First-principles data

crystal, space group, case, theory, remark, result
Pb4SnS5, Immm, +2.25% shear strain between [100] and [001], DFT (r2SCAN), -, strain energy per atom 2.536 meV/atom; shearing stress 1.376 GPa
cubic BaTiO3, Pm-3m, -1.2% biaxial strain in the (001) plane, DFT (r2SCAN), -, "strain energy per atom 4.424 meV/atom; average in-plane normal stress (+ tensile, − compressive) -4.440 GPa"
Li6SbBi, R-3m, +1% biaxial strain in the (0001) plane, PET-OMAD-S+D3(BJ) (machine-learned potential), -, "strain energy per atom 1.060 meV/atom; average in-plane normal stress (+ tensile, − compressive) 1.008 GPa"
Sr2TiNbO6, P4/mmm, "+3% uniaxial strain along [100], other dimensions held", SevenNet-0 (machine-learned potential), -, strain energy per atom 9.831 meV/atom; σ_uniaxial (tensile > 0) 7.797 GPa
inverse spinel CdIn2O4, Imma, +0.75% biaxial strain in the (001) plane, MACE-MPA-0 (machine-learned potential), -, "strain energy per atom 0.669 meV/atom; average in-plane normal stress (+ tensile, − compressive) 0.985 GPa"
MgCd3Te4, P3m1, +3% uniaxial strain along [11-20], DFT (LDA), -, strain energy per atom 3.429 meV/atom; σ_uniaxial (tensile > 0) 1.129 GPa
NaAuTe, P6_3/mmc, +0.5% uniaxial strain along [0001], vdW-DF, -, strain energy per atom 0.082 meV/atom; σ_uniaxial (tensile > 0) 0.186 GPa
In2GaPAs2, Cm, "+1% uniaxial strain along [001], other dimensions held", MACE-MPA-0 (machine-learned potential), -, strain energy per atom 0.852 meV/atom; σ_uniaxial (tensile > 0) 1.017 GPa
Zr2TaNb2N5, R3m, "-2.25% biaxial strain in the (0001) plane, other dimensions held", PET-MAD-S 1.6 (machine-learned potential), -, "strain energy per atom 18.55 meV/atom; average in-plane normal stress (+ tensile, − compressive) -12.12 GPa"
Mg2CdZnS4, I-42m, -1.2% biaxial strain in the (001) plane, DFT (LDA), -, "strain energy per atom 0.943 meV/atom; average in-plane normal stress (+ tensile, − compressive) -0.782 GPa"
Co2AlSi2, P-3m1, +3.38% shear strain between [11-20] and [0001], MACE-MPA-0 (machine-learned potential), -, strain energy per atom 3.193 meV/atom; shearing stress 2.443 GPa
L12 Cu3Ag, Pm-3m, +2% biaxial strain in the (001) plane, PET-OMat-S (machine-learned potential), -, "strain energy per atom 2.602 meV/atom; average in-plane normal stress (+ tensile, − compressive) 1.446 GPa"
CaSc2Si2O8, P-3c1, -1.6% biaxial strain in the (0001) plane, DFT (PBE), -, "strain energy per atom 2.953 meV/atom; average in-plane normal stress (+ tensile, − compressive) -1.914 GPa"
Sr3AlNbO7, I4mm, +0.5% biaxial strain in the (001) plane, DFT (PBEsol), -, "strain energy per atom 0.511 meV/atom; average in-plane normal stress (+ tensile, − compressive) 1.378 GPa"
AlBNP, P-6m2, -1% biaxial strain in the (0001) plane, PBE+D3(BJ), -, "strain energy per atom 5.493 meV/atom; average in-plane normal stress (+ tensile, − compressive) -6.374 GPa"
InGaAl2N4, Cm, "+2.4% uniaxial strain along [010], other dimensions held", DFT (PBEsol), -, strain energy per atom 6.267 meV/atom; σ_uniaxial (tensile > 0) 7.123 GPa
Mo5Ge3, I4/mcm, -0.8% biaxial strain in the (001) plane, PET-MAD-S 1.6 (machine-learned potential), -, "strain energy per atom 2.525 meV/atom; average in-plane normal stress (+ tensile, − compressive) -3.398 GPa"
AgBiCr2O8, I-4, +3.6% shear strain between [100] and [001], PET-MAD-S 1.6 (machine-learned potential), -, strain energy per atom 0.659 meV/atom; shearing stress 0.696 GPa
Ga2Al4As3Sb3, Cm, +0.75% biaxial strain in the (100) plane, DFT (PBEsol), -, "strain energy per atom 0.794 meV/atom; average in-plane normal stress (+ tensile, − compressive) 0.680 GPa"
MnTi2SnO6, R3, +1% biaxial strain in the (0001) plane, SevenNet-0 (machine-learned potential), -, "strain energy per atom 1.932 meV/atom; average in-plane normal stress (+ tensile, − compressive) 2.546 GPa"
SnGeSi2O8, Cmm2, -3% biaxial strain in the (001) plane, MACE-MPA-0 (machine-learned potential), -, "strain energy per atom 23.10 meV/atom; average in-plane normal stress (+ tensile, − compressive) -13.85 GPa"
Sb2GeO5, Cmc21, +2.25% shear strain between [100] and [001], MACE-MPA-0+D3(BJ) (machine-learned potential), -, strain energy per atom 0.323 meV/atom; shearing stress 0.319 GPa
Pb3Ge3WO12, R3, -1% biaxial strain in the (0001) plane, DFT (PBEsol), -, "strain energy per atom 0.649 meV/atom; average in-plane normal stress (+ tensile, − compressive) -0.461 GPa"
Ga2Al2Sb3P, P3m1, -1.5% biaxial strain in the (0001) plane, PBE+D3(BJ), doubtful: it includes the strain energy of another functional's geometry, strain energy per atom 8.201 meV/atom
Fe4N, Pm-3m, +1% uniaxial strain along [001], SevenNet-0 (machine-learned potential), -, strain energy per atom 1.195 meV/atom; σ_uniaxial (tensile > 0) 3.855 GPa
Zn7S4Se3, R3m, +0.75% biaxial strain in the (0001) plane, PET-OMat-S (machine-learned potential), -, "strain energy per atom 1.008 meV/atom; average in-plane normal stress (+ tensile, − compressive) 0.976 GPa"
B2 TiRu, Pm-3m, -0.8% biaxial strain in the (110) plane, SevenNet-l3i5 (machine-learned potential), -, "strain energy per atom 1.699 meV/atom; average in-plane normal stress (+ tensile, − compressive) -2.337 GPa"
Pb5CdTe6, C2/m, +1.5% uniaxial strain along [010], DFT (PBE), -, strain energy per atom 1.027 meV/atom; σ_uniaxial (tensile > 0) 0.640 GPa
RuRhCo2, Cmmm, "+1.6% biaxial strain in the (001) plane, other dimensions held", r2SCAN+rVV10, doubtful, "strain energy per atom 9.202 meV/atom; average in-plane normal stress (+ tensile, − compressive) 7.332 GPa"
ordered W0.5Mo0.5Te2, P-6m2, -0.8% uniaxial strain along [1-100], rVV10, -, strain energy per atom 0.598 meV/atom; σ_uniaxial (tensile > 0) -0.896 GPa
ordered Si0.5Ge0.5, P3m1, -3% biaxial strain in the (11-20) plane, MACE-MPA-0 (machine-learned potential), -, "strain energy per atom 20.61 meV/atom; average in-plane normal stress (+ tensile, − compressive) -5.184 GPa"
wurtzite GaN, -, +1.2% uniaxial strain along [1-100], GFN1-xTB (tight binding), -, strain energy per atom 0.846 meV/atom; σ_uniaxial (tensile > 0) 1.744 GPa